{"compound": "TlP4N7", "space_group": "#31", "method": "DFT-r2SCAN", "electron effective mass [m₀]": 1.00}
{"compound": "Pd2ScSi2", "space_group": "#129", "method": "DFT-r2SCAN", "computed bandgap [eV]": 0.00}
{"compound": "ZrLi6KO6", "space_group": "#166", "method": "DFT-r2SCAN", "formation enthalpy [eV atom⁻¹]": -2.26}
{"compound": "VYNa2F8", "space_group": "#65", "method": "r²SCAN+U", "cell volume per atom [A^3/atom]": 14.0}